First-principles data

gold interstitial in amorphous Zr61Ni39, relaxed from the largest voids, site-averaged | RPBE on r2SCAN geometries (remark: not checked against measurements; a learned potential made the glass) | solution energy referenced to bulk Au -0.76 eV | E_sol at the TS of the minimum-barrier hop (vs. bulk Au) 0.09 eV
beta-Ga2O3 (space group C2/m), vanadium (V, which isn't a vacancy) on Ga's site, charge +2, on the Ga site with 4 O at 1.84 to 1.87 Å | DFT (r2SCAN) (remark: such values missed their lab check) | initial-state O 1s core-level binding-energy shift relative to the perfect crystal (single atom 1.7 Å from the defect center, lower value of the 2 inequivalent sites at that distance) 1.50 eV | initial-state O 1s core-level binding energy shift relative to the pristine crystal, averaged over 3 atoms at 1.7 Å from the defect center (higher value of 2 inequivalent site types at that distance) 2.03 eV | O 1s BE(defective) − BE(pristine), initial state only, 2-atom mean for the lower-valued of 2 kinds of site at 3.3 Å from the defect centre 0.57 eV | O 1s BE shift vs. defect-free bulk in the initial-state approximation (single atom 3.3 Å from the defect centre, higher-valued of 2 environments at this distance) 0.73 eV | mean initial-state O 1s binding energy shift of 3 atoms at 3.4 Å from the defect centre, relative to the pristine crystal 0.69 eV